Simulation summary

## a shorted capacitor of polar (Pca21) Hf0.5Zr0.5O2 (111) between Ru(0001) electrodes, 6 cation planes thick, ordered alloy, hcp Ru strained to fit the film, abrupt single-domain model, polarization counted from cubic fluorite, with 1 O removed for each outermost cation at its top interface, polarized away from the top interface, at the interface that the polarization points toward
r2SCAN+rVV10 results
remark: not checked against measurements
distance between the film's outermost cation plane and the first electrode plane: 2.79 Å
first-layer buckling of the electrode: 0.16 Å
Bader charge per unit area of the electrode half nearer the interface: -0.89 e/nm²
average net charge on the film's outermost oxygen atoms from Bader analysis: -1.27 e
maximum vertical offset Δz of the film's O from its outermost cations (positive toward the electrode): 0.78 Å

## Sc at the Σ11 (113)[1-10] STGB in fcc Cu, dopant on Cu site, 3.14 dopant atoms/nm²
PBEsol + Landauer transport results
remark: the same calculation in r2SCAN missed its lab check on pure metals' clean boundaries; may not be converged
solute contribution to the specific grain boundary resistance: 0.321 fΩ m²
AR: 0.387 fΩ m²
average electron reflection coefficient: 30.5 %
conductance per area from the Landauer formula: 0.7900 ×10¹⁵ S/m²

## wurtzite AlN, nitrogen-on-aluminum antisite defect (N$_{\mathrm{Al}}$), total spin moment of 0 μB in the +2 charge state and 1 μB in the +1 charge state
HSE06 results
(2+/+) double donor level above the valence band: 1.31 eV
(2+/+) double donor level below the conduction band: 4.29 eV

## gas-phase dissociative electron attachment e⁻ + CH2=C=CH2 → CH2C≡CH⁻ + H, parent molecule: allene
PBE0-D3(BJ)//ωB97X-D3(BJ) results
remark: not checked against measurements
thermodynamic energy threshold E$_{thr}$ at 0 K: 2.92 eV

## silicon (100) surface in the 2×1 reconstruction with one hydrogen atom bonded to each dimer atom, C atom (in C9H24HfN3; bonded to 3 H and N; one of 3 alike) of the adsorbed product of the step Si-H* + Hf(NEtMe)4 → Si-Hf(NEtMe)3* + HNEtMe, adsorbed at a surface density of 0.85 × 10¹⁴ per cm²
PBEsol ΔSCF on r2SCAN+rVV10 geometries results
remark: not checked against measurements; the product may have lower forms
ΔBE(C 1s) relative to C bonded to 3 H and 1 N in Hf(NEtMe)4(g): -0.42 eV

## pristine Ru(0001), tetrakis(dimethylamido)titanium adsorbed on a full inhibitor layer of bis(dimethylamino)dimethylsilane (bound by SiMe2(NMe2)2 → SiC6H17N2* + ½ H2; 1.9 per nm²), in-plane cell area 1.57 nm²
transition-state theory on optB88-vdW//r2SCAN+rVV10 results
remark: not checked against measurements; with estimated vibrations
log10 of the rate coefficient for molecular desorption in s⁻¹ at 150 °C: 10.2
log10 of the rate coefficient for molecular desorption in s⁻¹ at 250 °C: 11.8
log10 of the rate coefficient for molecular desorption in s⁻¹ at 350 °C: 13.0

## amorphous In-Ga-Zn-O (In:Ga:Zn = 2:1:2), O atom (neighbours Zn at 1.91 Å (which has 4 O), In at 2.14 Å (5 O), In at 2.21 Å (6 O), Zn at 2.24 Å (5 O)), quenched structure 2, no defects, broadening of 1 eV, energy axis shifted so the ZnO peak matches experiment
r2SCAN with half a core hole results
remark: such values missed their lab check; a learned potential made the glass
rising-edge energy at 0.25 Mb in the O K-edge absorption spectrum: 531.43 eV
centre of gravity of the oxygen K-edge X-ray absorption spectrum over 528–548 eV: 538.55 eV
O K-edge NEXAFS peak position (1st of 2): 534.1 eV
energy of the 2nd of 2 maxima in the oxygen K-edge X-ray absorption spectrum: 536.9 eV

## amorphous Al$_{2}$O$_{3}$ surface bearing 7.2 OH per square nanometre, etch step *Al + *OH + HCl(g) → *Al-Cl + H2O(g) (HCl turning OH into H2O), 1.11 nm² slab cell
r2SCAN+rVV10 results
remark: one patch of a glass that a learned potential made; the surface is metastable, as it has a lower form
Al-Cl distance of the newly formed bond in the product: 2.14 Å